Calculated properties

Formula, Symmetry, Case, Functional, Mean density of states in a window of roughly ±0.4 eV centred on E_F [states/eV per atom]
NbPt, P4/mmm, "neutral Pt vacancy, 32-atom cell", r²SCAN, 0.645